Computed values

BSE on r2SCAN predicts that BiCuW$_{2}$O$_{8}$ [P-1] has an O K-edge linear dichroism of 4.79 Mb and an energy of the first O K-edge peak below the conduction band minimum (BSE) of 1.4 eV.

r2SCAN+U predicts that sarcopside-type nickel phosphate has a shear modulus of 63 GPa and a modulus of elasticity in tension of 160 GPa.

PBEsol gives Sr2La2O5 [Cmce] a calculated minimum direct band gap of 3.40 eV and a calculated band gap including spin-orbit coupling of 3.37 eV.

optB86b-vdW predicts that La$_{4}$IrSe$_{3}$ [Cmmm] has an average volume per atom of 27.9 A^3/atom.

r2SCAN+D4 gives AuSbSe [Pca2$_{1}$] an E$_{f}$ of -0.15 eV/atom.

r2SCAN gives BaLa4Ag5 [P4/mmm] a bulk modulus B$_{0}$ of 47 GPa.

r2SCAN+rVV10 with the gap of HSE06, with independent particles gives K$_{3}$TiSe$_{3}$ [C2/m] an extinction coefficient κ of the film at a wavelength of 193 nm of 1.04 and a thin-film refractive index (n) at λ = 193 nm of 1.88.

PBEsol gives LiLa$_{3}$Se$_{4}$ [Pm-3m] a bulk modulus B$_{0}$ of 68 GPa.

strained cells' levels (r2SCAN, without spin-orbit coupling) predicts that Zn$_{2}$TeSe [I-42d] has a hole deformation potential of 1.9 eV.

optB86b-vdW gives Sn$_{4}$SbTe$_{3}$ [R-3m] a calculated bandgap energy of 0.00 eV.

r2SCAN predicts that the (01-11) surface of PbCu2SiS4 [P3221] has a surface energy γ of 0.36 J m-2.

r2SCAN gives Sc$_{2}$SiTe [R-3m] a Λ at κ$_{cum}$/κ$_{L}$ = 0.5 (r2SCAN phonon BTE, 300 K) of 34.3 nm, a proportion of heat-carrying phonon scattering due to four-phonon interactions in an r2SCAN BTE calculation at 300 K of 7.0 % and a lattice thermal conductivity enhancement on isotopic purification at 300 K (r2SCAN) of 4.2 %.